Calculated properties

With PBEsol, we obtain for LaAu2CdGa2 in P-3m1, #164 (uniaxial strain ∥ [0001]: -1.5%) a volume of 20.4 Å³/atom.
With HSE06+D3(BJ), we obtain for C5H13N3O3 in P-1, #2 (biaxially strained by +1% in the (001) plane) (remark: doubtful) a conduction-band effective mass of 5.71 m_e.
With r2SCAN, we obtain for MoAu4 in C2/m, #12 (biaxially strained by +1% in the (010) plane) a DOS near E_F (about ±0.4 eV) of 0.532 states/eV per atom and a largest local magnetic moment (spin contribution) of 2.200 μ_B.
With PET-OMat-S+D3(BJ) (machine-learned potential), we obtain for In3GaN4 in R-3m (at 7.5 GPa) a volume of 11.5 Å³/atom.
Calculations on Cu5Ir in Amm2, #38 with r2SCAN (remark: doubtful: it includes the strain energy of another functional's geometry) yield a formation energy of 0.07 eV/atom.
With r2SCAN, we obtain for CaNi2O3 in Pmmn, #59 (keeping the CaCu2O3 lattice) a DOS near E_F (about ±0.4 eV) of 0.505 states/eV per atom, a spin polarization P close to the Fermi level of -45.12 % and a largest local magnetic moment (spin contribution) of 0.682 μ_B.
Calculations on Al4SSe5 in C2/m with HSE06 yield a computed energy gap of 0.95 eV.
With PET-OMat-S (machine-learned potential), we obtain for V5Pd7 in C2/m, #12 a Hill-averaged shear modulus G_H of 74.08 GPa, a VRH Young's modulus of 194.5 GPa, a Poisson's ratio (Voigt–Reuss–Hill average) of 0.313, a longitudinal acoustic velocity (polycrystalline average) of 5.315 km/s, a polycrystalline transverse sound velocity of 2.774 km/s and a θ_D from elastic constants of 380.1 K.
Calculations on Ru6Co6CuNi3 in Fmm2 with r2SCAN yield a length of lattice vector a of 8.347 angstrom, a cell length b of 10.33 angstrom, a c-axis length of 8.917 angstrom, a ρ_calc of 10.37 g/cm³ and a mean nearest-neighbor separation of 2.521 angstrom.
With PBEsol, we obtain for Ni2Fe in P2/m, #10 a length of lattice vector a of 4.290 angstrom, a cell length b of 2.466 angstrom, a c-axis length of 6.043 angstrom, a ρ_calc of 9.001 g/cm³, a mean nearest-neighbor separation of 2.442 angstrom and a β angle of the conventional unit cell of 90.62 °. When Ni2Fe (awaruite, Pm-3m) is measured, the density is 8.1 g/cm³ (natural mineral, specific gravity, minor Co, S and SiO2).
Calculations on NbSnS2Se2 in P-3m1 with r2SCAN+D3(BJ) yield a DOS near E_F (about ±0.2 eV) of 0.357 states/eV per atom.
Calculations on LaHgSbS in R-3m, #166 (biaxially strained by -1.2% in the (0001) plane) with PBEsol yield a strain energy of 3.263 meV/atom and an average in-plane stress (σ_xx + σ_yy)/2 (tensile > 0) of -1.545 GPa.
Calculations on Pt2Li3 in I4/mmm, #139 with OFR2 yield a formation energy of -0.45 eV/atom.
With r2SCAN+rVV10, we obtain for Ge8SiC7 in P3m1 (at 2 GPa) a volume of 13.2 Å³/atom.
Calculations on BeCd5Te6 in P3m1 (+2.4% biaxial strain in the (11-20) plane) with PBE0-1/3 yield a computed energy gap of 2.56 eV.
Calculations on SmAu2Ge2 in I4/mmm, #139 with r2SCAN yield a formation energy of -0.58 eV/atom.